Computed values

PW91 gives the (110) surface of TiMoSi4 (space group F222) (6.1 Å film) a workfunction of 4.10 eV.